Simulation summary

crystal & space group & case & expt. & method & remark & result \\
\hline
TeMoO6 & P4/mmm & - & - & CHGNet 0.3.0 (machine-learned potential) & - & lowest zone-center optical phonon frequency (negative if imaginary) -158.4 cm^-1 \\
Al6Te3SeS2 & - & atomically thin sheet & - & HSE06@PBE & doubtful & IP 5.87 eV \\
RuTa & R-3m & - & - & TPSS & doubtful: it includes the strain energy of another functional's geometry & energy per atom referenced to the P4/mmm structure 317.4 meV/atom \\
anatase-type SnO2 & I41/amd & - & SnO2 (rutile, P42/mnm): electronic permittivity = 4 & LDA & - & lowest zone-center optical phonon frequency (negative if imaginary) 148.7 cm^-1; average electronic part of the relative permittivity 4.064 \\